DFT results

ZrNiCuAl (F-43m) by rSCAN (remark: doubtful: it includes the strain energy of another functional's geometry) -> ΔEf -0.52 eV/atom
TiNbMoAl (P4mm), +1.8% shear, axes [001] and [110] by DFT-r2SCAN -> lowest optical phonon frequency at Γ (imaginary shown as negative) 156.3 1/cm